Calculated properties

At the rev-vdW-DF2//r²SCAN+rVV10 level, the reaction [C5H14NSi]* + HfCp(NMe2)3 → NMe2* + [C5H14NSi]Hf(C5H5)(NMe2)2* (HfCp(NMe2)3 = (cyclopentadienyl)tris(dimethylamido)hafnium) at a full inhibitor layer of (dimethylamino)trimethylsilane (bound by SiMe3(NMe2) → SiC5H14N* + ½ H2; 2.0 per nm²) on clean (110) facet of W (1.48 nm² cell) (remark: not checked against measurements; from a constrained structure, not a true saddle) shows a transition-state energy (relative to the separated reactants) of 2.61 eV and an activation barrier (from the adsorbed state) of 3.22 eV.

At the ωB97M-V//r²SCAN+rVV10 level, the reaction N-H* + Ru(EtCp)2 → N-Ru(EtCp)* + EtCpH (Ru(EtCp)2 = bis(ethylcyclopentadienyl)ruthenium) at a full inhibitor layer of HCOOH (bound by HCOOH + NH2* → CHO2* + NH3; 4.3 per nm²) on a-Si3N4 slab terminated by NH2 (4.3 nm⁻²) and NH (4.3 nm⁻²) (1.16 nm² cell) (remark: not checked against measurements; its edge-sharing tetrahedra may be unusually reactive; one patch of a glass that a learned potential made; the slab has a lower form) shows a transition-state energy (relative to the separated reactants) of 2.33 eV, an activation barrier (from the adsorbed state) of 3.57 eV, a shift of the transition-state energy by the inhibitor (inhibited less uninhibited surface, each at its best site) of 0.34 eV, a reaction energy (from the separated reactants to the adsorbed products) of 0.97 eV and a reaction energy (from the separated reactants to the separated products) of 2.36 eV.

At the r²SCAN+rVV10 level, the reaction Si-C + HCl → Si-Cl + H-C of one molecule with one Si-C bond in amorphous Si36N22C28H54 (SiCN:H, [H] = 39 at.%) (at one 1.92 Å bond picked for a low transition state, with the attacked Si bonded to 2 N and 2 C, and the leaving C to 1 H and 3 Si at angles of 93°, 102° and 146° to the bond) (remark: barely checked against measurements; the glass is a bond-switching model; probably about 0.2 eV too low, to judge by coupled cluster on molecules; the highest of 2 saddles) shows a transition-state energy (relative to the free gas and the empty glass) of -0.07 eV and an activation barrier (from the molecule's lowest state beside the bond) of 0.28 eV.

According to rev-vdW-DF2//r²SCAN+rVV10, the reaction MoO2Cl2 → MoO2Cl* + Cl* at a full inhibitor layer of trimethoxy(propyl)silane (bound by Si(nPr)(OMe)3 → SiC6H15O3* + ½ H2; 1.9 per nm²) on clean (0001) facet of Ru (1.57 nm² cell) (remark: not checked against measurements; the inhibitors move aside, over an unknown barrier; the top may be a constrained point on the way into the layer) has a transition-state energy (relative to the separated reactants) of -0.13 eV.

According to r²SCAN+rVV10, the reaction O-[C3H9Si]* + AlMe3 → O-AlMe2* + [C3H9Si]Me (AlMe3 = trimethylaluminium) at a full inhibitor layer of (dimethylamino)trimethylsilane (bound by SiMe3(NMe2) + H* → SiC3H9* + C2H7N; 2.8 per nm²) on amorphous SiO2 with 4.1 OH per nm² (1.45 nm² cell) (remark: not checked against measurements; one patch of a glass that a learned potential made; the slab has a lower form) has a transition-state energy (relative to the separated reactants) of 1.15 eV, an activation barrier (from the adsorbed state) of 1.71 eV, a reaction energy (from the separated reactants to the adsorbed products) of -0.87 eV and a reaction energy (from the separated reactants to the separated products) of -0.59 eV.

According to rev-vdW-DF2 on r²SCAN+rVV10 geometries, the reaction Si-CH3 + H2 → Si-H + CH4 of one molecule with one Si-CH3 bond in Si30C10O55H30 model of organosilicate glass (SiCOH) with a methyl-to-silicon ratio of 1:3 (at one 1.84 Å bond picked for a low transition state, with the attacked Si bonded to 3 O and 1 C, and the leaving C to 3 H and 1 Si at angles of 109°, 110° and 115° to the bond) (remark: barely checked against measurements; the glass is a bond-switching model; other bonds change too; probably about 0.2 eV too low, to judge by coupled cluster on molecules) has a transition-state energy (relative to the free gas and the empty glass) of 2.83 eV and an activation barrier (from the molecule's lowest state beside the bond) of 2.92 eV.

At the r²SCAN+rVV10 level, the reaction [C4H7O]* + MoF6 → F* + [C4H7O]MoF5* at a full inhibitor layer of butanal (bound by butanal → C4H7O* + ½ H2; 5.6 per nm²), less one molecule per cell, on TiN (100), bare (1.78 nm² cell) (remark: not checked against measurements; a lower path may exist; from a constrained structure, not a true saddle; the top may be a constrained point on the way into the layer) shows a transition-state energy (relative to the separated reactants) of -1.41 eV.

At the optB88-vdW//r²SCAN+rVV10 level, the reaction O-H* + HfCp(NMe2)3 → O-Hf(C5H5)(NMe2)2* + HNMe2 (HfCp(NMe2)3 = (cyclopentadienyl)tris(dimethylamido)hafnium) at a full inhibitor layer of (dimethylamino)trimethylsilane (bound by SiMe3(NMe2) + H* → SiC3H9* + C2H7N; 2.5 per nm²) on amorphous HfO2 with 6.7×10¹⁴ OH/cm² (1.19 nm² cell) (remark: not checked against measurements; a surface atom is drawn up, over an unknown barrier; an unconfirmed saddle; one patch of a glass that a learned potential made) shows a transition-state energy (relative to the separated reactants) of 0.91 eV, an activation barrier (from the adsorbed state) of 2.06 eV and a shift of the transition-state energy by the inhibitor (inhibited less uninhibited surface, each at its best site) of 2.65 eV.

At the r²SCAN+rVV10 level, the reaction HfCp(NMe2)3 → C11H22HfN3* + H* (by C-H scission; HfCp(NMe2)3 = (cyclopentadienyl)tris(dimethylamido)hafnium) at a full inhibitor layer of 1-hexyne (bound by BuCCH → C6H9* + ½ H2; 6.1 per nm²) on clean (111) facet of Cu (1.48 nm² cell) (remark: not checked against measurements; a surface atom is drawn up, over an unknown barrier; from a constrained structure, not a true saddle) shows a transition-state energy (relative to the separated reactants) of 4.34 eV, an activation barrier (from the adsorbed state) of 4.83 eV and a shift of the transition-state energy by the inhibitor (inhibited less uninhibited surface, each at its best site) of 4.99 eV.

At the rev-vdW-DF2//r²SCAN+rVV10 level, the reaction O-H* + Hf(NMe2)4 → O-Hf(NMe2)3* + HNMe2 (Hf(NMe2)4 = tetrakis(dimethylamido)hafnium) at a full inhibitor layer of butylphosphonic acid (bound by BuPO3H2 + OH* → PC4H10O3* + H2O; 3.4 per nm²) on amorphous TiO2 with 4.1×10¹⁴ OH/cm² (1.46 nm² cell) (remark: not checked against measurements; from a constrained structure, not a true saddle; one patch of a glass that a learned potential made) shows a transition-state energy (relative to the separated reactants) of 5.39 eV, an activation barrier (from the adsorbed state) of 6.28 eV and a shift of the transition-state energy by the inhibitor (inhibited less uninhibited surface, each at its best site) of 7.15 eV.

According to r²SCAN+rVV10, the reaction [C3H7O]* + Mo(CO)6 → [C3H7O]Mo(CO)5* + CO at a full inhibitor layer of isopropanol (bound by iPrOH + OH* → C3H7O* + H2O; 3.6 per nm²), less one molecule per cell, on amorphous Al2O3 with 7.2×10¹⁴ OH/cm² (1.11 nm² cell) (remark: not checked against measurements; one patch of a glass that a learned potential made; the slab has a lower form) has a transition-state energy (relative to the separated reactants) of 0.70 eV, an activation barrier (from the adsorbed state) of 1.40 eV, a reaction energy (from the separated reactants to the adsorbed products) of 0.32 eV and a reaction energy (from the separated reactants to the separated products) of 0.33 eV.

According to r²SCAN on r²SCAN+rVV10 geometries, the reaction C=C + HF → C(F)-CH of one molecule with one C=C bond in hydrogenated amorphous carbon (a-C:H) with 36% H (modelled as C96H54) (at one 1.35 Å bond picked as typical, with the attacked C bonded to 3 C, and the double bond's other C to 1 H and 2 C at angles of 120° and 124° to the bond) (remark: barely checked against measurements; the glass is a bond-switching model; probably about 0.2 eV too low, to judge by coupled cluster on molecules) has a transition-state energy (relative to the free gas and the empty glass) of 1.89 eV and an activation barrier (from the molecule's lowest state beside the bond) of 2.15 eV.